interstitial H in amorphous In-Ga-Zn-O with an In:Ga:Zn atomic ratio of 5:1:6, number of atoms: 162, sample index: 3 / r2SCAN + transition-state theory (remark: a learned potential made the glass; not checked against measurements) / ratio of proton to deuteron diffusion coefficients at 100 °C: 1.5 / ratio of proton to deuteron diffusion coefficients at 200 °C: 1.4 / ratio of proton to deuteron diffusion coefficients at 300 °C: 1.3 / ratio of proton to deuteron diffusion coefficients at 400 °C: 1.3